DFT results

Formula; Space group; System; Functional; Result
CuGeBiTe; R3m, #160; -; HSE12s; electronic DOS in a window of about ±0.2 eV centered on the Fermi energy 0.078 states/eV per atom
CuHfSc2; P4/mmm, #123; -; DFT-LDA; "electronic DOS in a window of about ±0.2 eV centered on the Fermi energy 0.981 states/eV per atom; ⟨vF⟩ 2.943 10⁵ m/s"
Fe2SrSb2; P-3m1, #164; fixed SrMn2Sb2 cell; GGA-PBEsol; "electronic DOS in a window of about ±0.2 eV centered on the Fermi energy 0.752 states/eV per atom; spin polarization near EF -30.81 %; largest on-site spin moment 2.604 μB"
PtTe2; P-3m1, #164; (0001) biaxial strain, ε∥ = -2.4%, ε⊥ = 0; rev-vdW-DF2; "electronic DOS in a window of about ±0.2 eV centered on the Fermi energy 0.442 states/eV per atom; ⟨vF⟩ 5.523 10⁵ m/s; energy relative to the unstrained structure 18.88 meV per atom; average in-plane normal stress (+ tensile, − compressive) -4.941 GPa"
gamma-TiAl; P4/mmm; -1% uniaxial strain along [001]; optB88-vdW; "electronic DOS in a window of about ±0.2 eV centered on the Fermi energy 0.917 states/eV per atom; ⟨vF⟩ 3.607 10⁵ m/s; energy relative to the unstrained structure 0.531 meV per atom; uniaxial stress σ (positive in tension) -1.144 GPa"
TiTaSi4; Cm, #8; -; rMS-RPBEl; electronic DOS in a window of about ±0.2 eV centered on the Fermi energy 0.418 states/eV per atom
SnAg5; R32, #155; -; r²SCAN; "electronic DOS in a window of about ±0.2 eV centered on the Fermi energy 0.273 states/eV per atom; direction-averaged Drude plasma frequency 6.277 eV; ħω_p,ab 6.205 eV; c-axis Drude plasma frequency 6.419 eV; mean ρ0 × λ over crystal directions 13.13 10⁻¹⁶ Ω m²; basal-plane resistivity scaling figure of merit (ρ0λ) 13.04 10⁻¹⁶ Ω m²"
ordered Pd4Te0.5S0.5; P-4, #81; -; r²SCAN; electronic DOS in a window of about ±0.2 eV centered on the Fermi energy 0.458 states/eV per atom
TiNi martensite; -; under +3.6% shear between [100] and [010]; HSE; "electronic DOS in a window of about ±0.2 eV centered on the Fermi energy 0.272 states/eV per atom; ⟨vF⟩ 3.970 10⁵ m/s; energy relative to the unstrained structure 5.391 meV per atom; τ 3.481 GPa"
CuGeP2; I-42d, #122; under biaxial strain of -1% in the (001) plane; TASK; electronic DOS in a window of about ±0.2 eV centered on the Fermi energy 0.467 states/eV per atom
Ti3Ta; I4/mmm, #139; fixed TaAl3 cell; PBEsol+SOC; "electronic DOS in a window of about ±0.2 eV centered on the Fermi energy 1.464 states/eV per atom; ⟨vF⟩ 2.596 10⁵ m/s"
TaV; P4/nmm, #129; -; r²SCAN; "electronic DOS in a window of about ±0.2 eV centered on the Fermi energy 1.498 states/eV per atom; ⟨vF⟩ 3.954 10⁵ m/s; direction-averaged Drude plasma frequency 6.986 eV; ħω_p,ab 7.237 eV; c-axis Drude plasma frequency 6.455 eV; mean ρ0 × λ over crystal directions 4.658 10⁻¹⁶ Ω m²"
ordered Hf0.5Zr1.5Pd; P4mm, #99; -; HSE; "electronic DOS in a window of about ±0.2 eV centered on the Fermi energy 0.531 states/eV per atom; Hill shear modulus 50.20 GPa; E_Hill 133.6 GPa; elastic stiffness c11 214.8 GPa; elastic stiffness c12 87.23 GPa; elastic stiffness c13 111.7 GPa"
GaYH6; R-3m, #166; fixed YRhH6 cell; rSCAN; electronic DOS in a window of about ±0.2 eV centered on the Fermi energy 0.067 states/eV per atom
In2SbS; P4/mmm, #123; -; HISS; "electronic DOS in a window of about ±0.2 eV centered on the Fermi energy 0.244 states/eV per atom; Hill shear modulus 34.41 GPa; E_Hill 87.93 GPa; elastic stiffness c11 115.5 GPa; elastic stiffness c12 63.42 GPa; elastic stiffness c13 28.47 GPa"
SnFeMn2; F-43m, #216; -; SCAN; "electronic DOS in a window of about ±0.2 eV centered on the Fermi energy 1.234 states/eV per atom; ⟨vF⟩ 2.299 10⁵ m/s; spin polarization near EF -66.61 %; largest on-site spin moment 3.565 μB"